Computed values

We ran DFT-r2SCAN on LiAgV2O4F4 in No. 13 and found that its frequency of the highest polar LO mode is 979 cm⁻¹.
We ran r2SCAN+rVV10 on TeS2 in No. 5 (T/K = 300) and found that its lattice thermal conductivity κ_L in the a direction is 0.89 W/m·K, its lattice thermal conductivity along the b axis is 2.0 W/m·K and its lattice thermal conductivity along the c axis is 4.2 W/m·K.
When holes in SrCa6O(PO4)4 in R-3m is calculated with HSE06 + spin-orbit coupling (remark: The holes are so heavy that they may hop rather than move in bands, which the calculation assumes), the thermopower at 300 K for a doping level of 1e+18 cm⁻³ is 808 μV/K, the thermopower at 300 K for a doping level of 1e+19 cm⁻³ is 610 μV/K, the thermopower at 300 K for a doping level of 1e+20 cm⁻³ is 411 μV/K and the thermopower at 300 K for a doping level of 1e+21 cm⁻³ is 206 μV/K.
When WMoSe2S2 in No. 164 is calculated with r2SCAN and r2SCAN+rVV10, the frequency of the highest polar LO mode is 429 cm⁻¹.
We ran r2SCAN+rVV10 on AgCd2InS4 (silver cadmium indium sulfide) in No. 121 and found that its rms thermal displacement of Ag atoms parallel to c at 298 K is 0.188 Å, its Ag RMS displacement ⊥ c at 298 K is 0.178 Å, its rms thermal displacement of Cd atoms parallel to c at 298 K is 0.143 Å, its Cd RMS displacement ⊥ c at 298 K is 0.140 Å, its rms thermal displacement of In atoms parallel to c at 298 K is 0.116 Å and its In RMS displacement ⊥ c at 298 K is 0.124 Å.
When MgCdSe2 (magnesium cadmium selenide) in No. 122 (T/K = 300) is calculated with r2SCAN+rVV10, the lattice thermal conductivity κ_L in the a direction is 5.2 W/m·K, the lattice thermal conductivity along the b axis is 5.2 W/m·K and the lattice thermal conductivity along the c axis is 5.2 W/m·K.
We ran HSE06 + spin-orbit coupling on p-type conduction in Ba3In2O5Cl2 in No. 139 and found that its thermopower at 600 K for a doping level of 1e+18 cm⁻³ is 615 μV/K, its thermopower at 600 K for a doping level of 1e+19 cm⁻³ is 416 μV/K, its thermopower at 600 K for a doping level of 1e+20 cm⁻³ is 219 μV/K and its thermopower at 600 K for a doping level of 1e+21 cm⁻³ is 49 μV/K.
When n-type carriers in Ta2Rh2GaSb (tantalum rhodium gallium antimonide) in No. 122 is calculated with HSE06 + spin-orbit coupling, the thermopower at 300 K for a doping level of 1e+18 cm⁻³ is -439 μV/K, the thermopower at 300 K for a doping level of 1e+19 cm⁻³ is -253 μV/K, the thermopower at 300 K for a doping level of 1e+20 cm⁻³ is -104 μV/K and the thermopower at 300 K for a doping level of 1e+21 cm⁻³ is -24 μV/K.
We ran HSE06 + spin-orbit coupling on holes in K2ZnBr4 in P21 and found that its thermopower at 600 K for a doping level of 1e+18 cm⁻³ is 682 μV/K, its thermopower at 600 K for a doping level of 1e+19 cm⁻³ is 484 μV/K, its thermopower at 600 K for a doping level of 1e+20 cm⁻³ is 290 μV/K and its thermopower at 600 K for a doping level of 1e+21 cm⁻³ is 119 μV/K.
We ran r2SCAN + spin-orbit coupling on BaSb3 in C2/m (remark: The undoped crystal's own electrons and holes change the coefficient by 10 μV/K or more up to 10²⁰ per cm³ at 300 K, up to 10²⁰ at 600 K and up to 10²¹ at 900 K, and the second set's often at heavier doping and lower temperature too. Those values, of which some even have their sign reversed, hang on the overlap, and on giving electrons and holes the same relaxation time. r2SCAN can close a real gap. HSE06 gives these bands no gap) and found that its undoped Seebeck coefficient at 300 K in the density-of-states scattering model is 20 μV/K, its undoped Seebeck coefficient at 600 K in the density-of-states scattering model is 27 μV/K and its undoped Seebeck coefficient at 900 K in the density-of-states scattering model is 27 μV/K.
We ran r2SCAN and r2SCAN+rVV10 on InAsSe in Pnma and found that its static k value is 12.6.
We ran r2SCAN+rVV10 on CdGaSbSe in R3m and found that its rms thermal displacement of Se atoms parallel to c at 298 K is 0.106 Å and its Se RMS displacement ⊥ c at 298 K is 0.121 Å.